DFT results

| Crystal | Space group | System | Theory | Remark | Result |
|---|---|---|---|---|---|
| KN₂V | Fd3̄m | - | SG4 | - | lowest zone-center optical phonon frequency (negative if imaginary) -145.2 cm⁻¹; birefringence (ne − no) 0.000 |
| Co₂FeNi₉ | P4/mmm | at 4 GPa | LDA | - | average volume per atom 10.0 Å³ per atom |
| Be₃HgTe₇Zn₃ | R3m | - | HSE06 | - | average volume per atom 26.9 Å³ per atom |
| GaInS₃ | P6₁ | - | GAM | - | conduction-band effective mass 0.27 m₀ |
| BaCu₅MgP₂ | P4/mmm | - | r²SCAN | doubtful | electronic density of states near the Fermi level (within about 0.2 eV) 0.222 states/eV per atom |
| In2Ga3As5 | Cm | - | r²SCAN | - | average volume per atom 25.0 Å³ per atom |
| C18H12F4 | P-1 | +2% uniaxial strain along [010], other dimensions held | Hartree-Fock | - | calculated energy band gap 7.62 eV |
| Cl₄Sb₄Se₃Te | P3m1 | -2.4% biaxial strain in the (0001) plane | rVV10 | - | directional harmonic mean hole mass ⟨1/mh*⟩⁻¹ 0.648 m₀; total energy per atom referenced to zero strain 6.749 meV/atom; mean biaxial stress (tension positive) -1.587 GPa |
| defect chalcopyrite mercury gallium selenide | - | +2% uniaxial strain along [001] | PET-OMat-S (machine-learned potential) | - | total energy per atom referenced to zero strain 0.995 meV/atom; uniaxial tensile stress (negative in compression) 0.605 GPa |
| HgMg₂O₃ | C2/m | - | r²SCAN | - | average volume per atom 11.3 Å³ per atom |
| CaO₅Si₂ | Cmcm | - | r²SCAN | - | calculated energy band gap 5.10 eV |
| Ba₃Cl₂O₅Tb₂ | I4/mmm | +2.4% biaxial strain in the (110) plane | PBEsol | - | lattice strain Δd/d0 of the (110) planes -1.252 % |
| ordered Sn₁.₅Si₁.₅N₄ | C2 | +0.5% uniaxial strain along [001] | r²SCAN | - | total energy per atom referenced to zero strain 0.127 meV/atom; uniaxial tensile stress (negative in compression) 0.783 GPa |
| Cl₆CrCs₂In | Fm3̄m | - | HSE06 | not the ground state | highest spin magnetic moment among all atomic sites 2.921 μB; directional harmonic mean hole mass ⟨1/mh*⟩⁻¹ 0.342 m₀ |
| ordered Rb₀.₅K₀.₅C | Cc | - | r²SCAN | - | average volume per atom 27.6 Å³ per atom |
| Ag₃Ni₄W | I4/mmm | - | PET-OMat-S (machine-learned potential) | without LO-TO splitting | maximum zone-center phonon frequency (no LO-TO splitting) 238 cm⁻¹ |
| Ag₂CrO₂ | P3̄m1 | spins 120° spiral | PBEsol | doubtful | total energy with respect to the solution started from parallel spins 19.11 meV per Cr atom |
| G-phase Al₁₂Mn | - | at 20 GPa | LDA | - | electronic density of states near the Fermi level (within about 0.4 eV) 0.237 states/eV per atom |
| Ba2YInAg2S2Se4 | C2/m | +1.5% uniaxial strain along [100] | HSE06 | - | average volume per atom 25.9 Å³ per atom |
| NScZr | P6̄m2 | - | PET-MAD-S 1.6 (machine-learned potential) | - | average volume per atom 15.8 Å³ per atom |
| FeNbTa₂Zr₂ | C2/m | - | r²SCAN | doubtful: the average over energy may be far from the value at the Fermi level itself, and can even change the other way | electronic density of states near the Fermi level (within about 0.2 eV) 0.809 states/eV per atom |
| CoRh₂Y₂ | Immm | at 15 GPa | PBEsol | - | lattice parameter a 3.970 angstrom; crystal density 8.731 g/cm3; mean nearest-neighbor separation 2.539 angstrom; mean bond length between the Rh site and its 10 nearest neighbours 2.710 angstrom |
| Ca₃F₁₈GeSn₂ | R32 | - | vdW-DF2 | - | calculated minimum vertical band gap 5.495 eV |
| AgNi₂S₄V | P4̄2m | +2% biaxial strain in the (001) plane | v2-sregTM | - | net spin moment 0.24 μB per atom |